NaBiTi₂O₆ (Pc) by DFT-r2SCAN -> magnetic moment 0.00 Bohr magnetons per atom
Sr₂HgN (P3̄m1) by r²SCAN+rVV10 -> magnetic moment 0.00 Bohr magnetons per atom
BaCu₂As₂ (I4/mmm) by r²SCAN+rVV10 -> magnetic moment 0.00 Bohr magnetons per atom
Rb₂CuHCl₆ (I4/mmm) by r²SCAN+rVV10 -> magnetic moment 0.00 Bohr magnetons per atom